At the ωB97M-V//ωB97X-D3(BJ) level, gaseous BClI (name: chloroiodoboron) shows an AIE of 6.93 eV.

At the TASK on r2SCAN geometries level, InAs (F-43m) with Sn on 3.7% of the In sites (6.6×10²⁰ cm⁻³) (periodic array of neutral dopants, at the undoped r2SCAN+rVV10 lattice, no spin-orbit coupling) (remark: the same calculation in HSE06 missed its lab check; the sampled k-points may miss some valleys) shows an absorption-edge upshift ΔE (undoped host + jellium, same electron concentration n) of 1.383 eV, a m*_opt (undoped host + jellium, same electron concentration) of 0.263 m₀ and a bare plasma frequency ωp of the dopant-free host with equally many electrons in jellium of 1.86 eV.

At the r2SCAN level, near-interfacial V_O defect containing 2 added Cl atoms, a-HfO₂ on a-In₂O₃ (z = 0.6 Å into amorphous In₂O₃, with z = 0 at interface 1) (remark: one site in one model; a lower structure may be missing; includes a wider rearrangement of the stack; not checked against measurements) shows an energy required to remove 2 Cl as free atoms, with EF at the mid-gap of amorphous In₂O₃ of 2.41 eV and a −ΔE for the capture of 2 free Cl atoms, EF at the CBM of a-In₂O₃ of 3.53 eV.

At the PBE0-D3(BJ)//ωB97X-D3(BJ) level, the gas-phase ligand-exchange reaction WOCl₄ + SiH(CH₃)₃ → WH(O)Cl₃ + SiCl(CH₃)₃ (remark: not checked against measurements) shows a H(products) − H(reactants) at 298 K of -36.8 kJ/mol.

At the PBEsol on r2SCAN+rVV10 geometries level, a free-standing brookite TiO₂(111) slab with 4 cation layers (indices in the a, b, c = 9.2, 5.4, 5.1 Å setting, adsorbate-free) (remark: not checked against measurements; these methods wrongly put other TiO2 phases below rutile) shows an energy relative to bulk rutile (P42/mnm) of 215.3 meV per cation and a total energy of the uncleaved crystal relative to that of bulk rutile (space group P42/mnm) of -41.9 meV per cation.

At the HSE06 on r2SCAN geometries level, a Zn atom (bonded to 4 O; 3.67 Å from the defect) at an O vacancy (charge 0; the missing O was bonded to 1 In and 3 Zn; nearest metals In at 1.5 Å, Zn at 1.7 Å, Zn at 2.4 Å, Zn at 2.4 Å and In at 3.4 Å) in amorphous In-Zn oxide (In:Zn = 1:1) (remark: such values missed their lab check; a learned potential made the glass) shows a ⁶⁷Zn quadrupolar coupling constant C_Q of -15.5 MHz.

At the r2SCAN level, near-interfacial V_O defect containing 2 added H atoms, a-HfO₂ on a-InGaZn₄O₇ (z = 6.7 Å into amorphous InGaZn₄O₇, with z = 0 at interface 1) (remark: one site in one model; shallow levels aren't counted; the passivant doesn't stay bonded at the defect; includes a wider rearrangement of the stack) shows a lowest-formation-energy charge state across the whole amorphous InGaZn₄O₇ band gap of 4 e.

According to PBEsol ΔSCF on r2SCAN+rVV10 geometries, a C atom (bonded to 3 H and Al; one of 2 alike) of intact adsorbed AlMe2Cl on (101)-oriented α-cristobalite SiO₂ with 4.9 × 10¹⁴ surface F atoms/cm² (surface coverage 0.61 nm⁻²) (remark: its lab check passed, but had no case like this) has a BE(C 1s) relative to E_vac of the surface prior to adsorption (single-line experimental calibration) of 289.16 eV.